Computed values

* CrZnO2 (chromium zinc oxide) [No. 166], on the lattice of MoZnO2: mBEEF net magnetic moment μ 0.61 μ_B/atom
* cupric molybdate-III, +2% biaxial strain in the (001) plane, other dimensions held: r²SCAN net magnetic moment μ 0.17 μ_B/atom
* USiS [P4/nmm]: GGA-PBEsol net magnetic moment μ 0.55 μ_B/atom
* MnN2O8Sr2 [No. 12]: HSE (remark: doubtful: two programs disagree under PBEsol) net magnetic moment μ 0.38 μ_B/atom
* Zr4Ir2Co intermetallic [No. 166]: r²SCAN net magnetic moment μ 0.18 μ_B/atom
* TaPt4Ni4 intermetallic [No. 139]: TM net magnetic moment μ 0.19 μ_B/atom
* Fe4Co3Ni intermetallic [No. 47]: LDA net magnetic moment μ 2.04 μ_B/atom
* BaFeO6Se [No. 5], spins 90° spiral: HSE net magnetic moment μ 0.00 μ_B/atom